Simulation summary

Q: What does DFT (r2SCAN) give for the Au interstitial (Au$_{i}$) in rhombohedral yttrium oxyfluoride (remark: the guest may have taken a host atom's site)?
A: The nearest-neighbor Au-F distance (charge state -1) is 2.61 angstrom.